Simulation summary

compound  space group  case  functional  remark  result
ordered LiTa0.5Nb0.5O3  R3, #146  V(Ta)  DD-RSH-CAM  -  transition level ε(2+/3+) measured from the VBM 1.30 eV; transition level ε(2+/3+) measured down from the CBM 5.01 eV; transition level ε(1−/0) measured from the VBM 2.99 eV; transition level ε(1−/0) measured down from the CBM 3.32 eV; transition level ε(5−/1−) measured from the VBM 3.12 eV; transition level ε(5−/1−) measured down from the CBM 3.19 eV
K4ZnAs2  R-3m  self-trapped hole  r2SCAN+rVV10  no self-trapped carrier was found  trapping energy E_trap 0.00 eV
MgBeSe2  I-42d  interstitial H  DD-RSH-CAM  -  transition level ε(1−/1+) measured from the VBM 2.19 eV; transition level ε(1−/1+) measured down from the CBM 2.09 eV
NdEr3S6  P2_1/m, #11  V(S), at (0.48, 0.25, 0.11) on a 2e lattice site  hybrid DFT (HSE06)  further charges may be stable; 4f levels left out  transition level ε(1+/2+) measured from the VBM 1.64 eV; transition level ε(1+/2+) measured down from the CBM 0.16 eV; transition level ε(0/1+) measured from the VBM 1.76 eV; transition level ε(0/1+) measured down from the CBM 0.04 eV
uranyl dichloride (UO2Cl2)  Pnma, #62  S(Cl)  hybrid DFT (HSE06)  -  transition level ε(1+/3+) measured from the VBM 0.81 eV; transition level ε(1+/3+) measured down from the CBM 2.62 eV; transition level ε(0/1+) measured from the VBM 2.22 eV; transition level ε(0/1+) measured down from the CBM 1.21 eV; transition level ε(1−/0) measured from the VBM 2.45 eV; transition level ε(1−/0) measured down from the CBM 0.98 eV
antiperovskite Sr3SnO  -  V(O)  r2SCAN+rVV10 with HSE06 band edges  further charges may be stable  transition level ε(0/1+) measured from the VBM 0.15 eV; transition level ε(0/1+) measured down from the CBM 0.01 eV
Ag3HfF7  Cm, #8  V(Ag), 4b lattice site, (x, y, z) = (0.01, 0.21, 0.6), growth limit where this defect forms most easily  r2SCAN with HSE06 band edges  further charges may be stable  E_form at the VBM (q = 0) 0.05 eV; E_form at the VBM (q = -1) 2.02 eV
Ti2GaC0.75N0.25  P6_3/mmc, #194  substitutionally disordered alloy  DFT (r2SCAN)  -  mean separation between nearest-neighbor titanium and carbon atoms 2.10 Å; mean separation between nearest-neighbor titanium and nitrogen atoms 2.09 Å